First-principles data

Calculations on RuCo in No. 51 with r²SCAN yield an E_form of 0.18 eV atom⁻¹.
With HSE06, we obtain for FeGeAl in No. 107 a density of states N(E) averaged over approximately E_F ± 0.2 eV of 0.131 states/eV per atom, a degree of spin polarisation around E_F of 98.79 % and a maximum atom-resolved spin moment of 1.529 μ_B.